{"formula": "In2AlAs3", "sg": "I-4m2", "case": "neutral As vacancy (next to 2 Al and 2 In), 30-atom cell, from the pure elements", "xc": "PBE", "defect formation enthalpy ΔH_f [eV]": 2.96}
{"formula": "magnesium tin oxide MgSn2O4", "sg": "Imma, no. 74", "case": "neutral Mg vacancy defect, relative to the pure elements, supercell of 28 atoms", "xc": "PBE+D3(BJ)", "defect formation enthalpy ΔH_f [eV]": 4.51}